Simulation summary

With PBEsol ΔSCF on r2SCAN+rVV10 geometries, we obtain for a surface Pd atom (bonded to 9 Pd, and to Si of the adsorbate; level with the adsorbate-free surface's top heavy atom) beside the adsorbed product of the step SiH4 → SiH3* + H* on adsorbate-free Pd (111) facet (adsorbed at a surface density of 0.95 × 10¹⁴ per cm²) (remark: its lab check passed, but had no case like this; the product may have lower forms) a BE(Pd 3d5/2) relative to the Fermi edge with single-line experimental calibration of 335.67 eV and a ΔBE(Pd 3d5/2) vs. the substrate peak of 0.59 eV.